compound & symmetry & case & expt. & theory & remark & surface formation energy [J/m^2] \\
\hline
orthorhombic In$_{2}$ZnCu$_{2}$S$_{5}$ & C222, #21 & (111) surface plane & - & r²SCAN+rVV10 & may be polar & 0.74 \\
orthorhombic ScCa$_{2}$O$_{3}$ & Immm, #71 & (001) surface plane & - & r²SCAN+rVV10 & - & 0.99 \\
hexagonal Zn$_{5}$Dy & P6/mmm, #191 & (30$\bar{3}$1) surface plane & - & r²SCAN & - & 1.35 \\
rhombohedral VHo$_{3}$O$_{6}$ & R$\bar{3}$, #148 & (11$\bar{2}$0) surface plane & - & r²SCAN & - & 1.48 \\
monoclinic ZnAg$_{2}$Br$_{2}$Cl$_{2}$ & C2, #5 & (010) surface plane & - & r²SCAN+rVV10 & may be polar & 0.54 \\
luzonite-type In$_{0.25}$Ga$_{0.75}$P & P$\bar{4}$3m, #215 & (310) surface plane & - & r²SCAN & - & 1.00 \\
orthorhombic Mn$_{3}$Rb$_{2}$O$_{4}$ & Ibam, #72 & (001) surface plane & - & r²SCAN & - & 0.39 \\
monoclinic VNb$_{2}$C$_{3}$ & C2/m, #12 & (010) surface plane & - & r²SCAN & - & 1.47 \\
tetragonal ordered Mg$_{0.25}$Hg$_{0.25}$Zn$_{0.5}$Se & I$\bar{4}$, #82 & (001) surface plane & - & r²SCAN & - & 0.38 \\
monoclinic W$_{2}$ScLiO$_{8}$ & C2/c, #15 & (010) surface plane & - & r²SCAN+rVV10 & - & 0.75 \\
CsCl-type RuZr & - & (100) surface plane & - & r²SCAN & - & 2.42 \\
tetragonal GaSb$_{2}$Te & P4/mmm, #123 & (111) surface plane & - & r²SCAN+rVV10 & - & 0.45 \\
tetragonal Sn$_{4}$S$_{5}$ & I4/m, #87 & (100) surface plane & - & r²SCAN+rVV10 & - & 0.28 \\
C15 Rh$_{2}$Y & - & (211) surface plane & - & r²SCAN & - & 1.96 \\
monoclinic MoGd$_{2}$O$_{6}$ & - & (241) surface plane & - & r²SCAN & - & 0.97 \\
orthorhombic InNi$_{2}$Gd$_{2}$ & Cmmm, #65 & (061) surface plane & - & r²SCAN & - & 1.22 \\
SrSnBr4 & C2/m & (001) surface & - & r²SCAN & - & 0.09 \\
tetragonal InSb$_{2}$Te & P4/mmm, #123 & (001) surface plane & - & r²SCAN+rVV10 & - & 0.50 \\
tetragonal NbRbO$_{3}$ & P4mm, #99 & (110) surface plane & - & r²SCAN & - & 0.60 \\
monoclinic RuZnLaSrO$_{6}$ & P2$_{1}$, #4 & (100) surface plane & - & r²SCAN & - & 1.21 \\
double perovskite OsSm$_{2}$LiO$_{6}$ & - & (11$\bar{3}$) surface plane & - & r²SCAN & - & 1.30 \\
tetragonal Zn$_{11}$Ca & I4$_{1}$/amd, #141 & (001) surface plane & - & r²SCAN & - & 1.13 \\
Ba3ZnO4 & R-3c & (01-15) surface & - & r²SCAN+rVV10 & perhaps lowered by a distortion & 0.87 \\
GaP & - & (311) surface plane & GaP (F-43m): surface energy = 2 J/m² (single crystal, (111) face, indentation bend fracture) & r²SCAN & may be polar & 1.14 \\